Computed values

When a substitutional S impurity at the Br site (SBr) (site 2 of 5) in CsHf2Br9 (space group P2/c) (1 out of 36) is calculated with hybrid DFT (HSE06), the substitution energy is 2.30 eV.